silicon vacancy on the Si/Zr-terminated (211) face of Zr2Si in the CuAl2 structure, lowest-energy termination, no surface reconstruction / GGA-PBEsol (remark: not checked against measurements; this ideal face wouldn't be stable in equilibrium) / effective formation energy (against the bulk, stoichiometric crystal at 300 °C) 0.68 eV
tetragonal GeSi3 in P-4m2, #115, interstitial Cu atom (Cu_i), ordered alloy / DD-RSH-CAM (remark: a lower state may be missing; this method missed its lab check) / highest stable charge 1 e / lowest stable charge 0.00 e
dissociative ionization of gas-phase PbOCl2 by electron impact to give PbCl2⁺ + O + 2e⁻ / r2SCAN-D4//ωB97X-D3(BJ) (remark: not checked against measurements) / thermochemical threshold energy at 0 K 10.90 eV
B-Ta2O5 in C2/c, interstitial B / r2SCAN with HSE06 band edges + a polaron self-interaction correction (remark: a lower state may be missing; such peaks were too low in GaN) / emission peak if radiative (hole capture at charge +2) 3.14 eV
amorphous SiO2 with 4.1 OH/nm², reaction O-H* + Hf(NEtMe)4 → O-Hf(NEtMe)3* + HNEtMe (with further changes of bonds; Hf(NEtMe)4 = tetrakis(ethylmethylamido)hafnium), surface cell area 1.45 nm² / r2SCAN+rVV10 (remark: one patch of a glass that a learned potential made; other bonds change too; the slab has a lower form) / length of the new Hf-O bond in the product 1.94 Å
cubic aluminum phosphide in F-43m, #216, shifted antiphase boundary on (110), with an in-plane translation away from the ideal structure / PBEsol on r2SCAN geometries (remark: not checked against measurements) / fault energy 646 mJ/m²
surface reaction SiI2CH3_ads → CH3_ads + SiI2_ads on tetragonal MoSi2(112), Si termination / RPBE//rev-vdW-DF2 (remark: not checked against measurements; a pose with a barely broken bond is lower) / reaction energy (each species adsorbed separately) -0.12 eV
ligand redistribution AlH(CH3)2(g) + SiH2I2(g) → Al(CH3)2I(g) + SiH3I(g) / PBE0-D3(BJ)//ωB97X-D3(BJ) (remark: not checked against measurements) / activation enthalpy at 298 K (from separated reactants, singlet path) -18.3 kJ/mol
a free-standing (001) film of 6 cation layers cut from polar orthorhombic (Pca21) HfO2, polar axis c, 1×2 cell, with 2 × (OH⁻ added on the positive face and H⁺ added on the negative face), doped with 1 Si for Hf per 52 Å² cell, dopants in the middle layers / LDA on r2SCAN+rVV10 geometries (remark: not checked against measurements; sensitive to the arrangement of H; its sign can depend on which middle layer the dopants took) / change on doping in the vacuum-level step (polarization's positive face minus polarization's negative face) 0.93 eV
Cu atom dissolved interstitially in amorphous Y2Si2O7, ensemble mean over amorphous models, lowest-energy site in each / r2SCAN+rVV10 on r2SCAN geometries (remark: not checked against measurements; a learned potential made the glass) / transition level above valence band (+2/+1) 1.56 eV / transition level above valence band (+1/-1) 3.41 eV
wurtzite AlN with Ga on 83.3% of the cation sites, stress-free, one quasi-random Ga40Al8N48 cell / DFT-LDA (remark: the same calculation in r2SCAN+rVV10 missed its lab check) / optical permittivity perpendicular to c 5.41 / optical permittivity along c 5.58
bare (111)-oriented aluminum surface, O atom (in CO; bonded to C) of the adsorbed product of the step Ru(dmbd)(CO)3 → Ru(dmbd)(CO)2* + CO* (dmbd = 2,3-dimethylbutadiene), surface coverage 0.91 nm⁻² / RPBE ΔSCF on r2SCAN+rVV10 geometries (remark: not checked against measurements; the product may have lower forms) / core-level O 1s binding-energy shift (relative to O bonded to C in gaseous Ru(dmbd)(CO)3, after adding the adsorbate-free surface's work function) -2.52 eV